| Compound | Symmetry | Case | Theory | Calculated band gap [eV] |
|---|---|---|---|---|
| WMo | No. 67 | P = 3 GPa | PBEsol | 0.0 |